Simulation summary

* isolated neutral Ar–Ba atom pair, lowest electronic state found, head-on collision, by centre-of-mass energy: scalar-relativistic MP2 (remark: not checked against measurements) minimum internuclear distance at a collision energy of 1000 eV 0.601 Å, minimum internuclear distance at a collision energy of 3000 eV 0.4093 Å
* surface step HCl* + O* → OH* + Cl* over Al-terminated Al3Ta(110): r²SCAN+rVV10//rev-vdW-DF2 (remark: the same calculation in rev-vdW-DF2 missed its lab check; no saddle, as the path falls straight to the products; the top lies below the separated reactants or products) energy barrier of the proposed pathway from the isolated adsorbed reactants -0.20 eV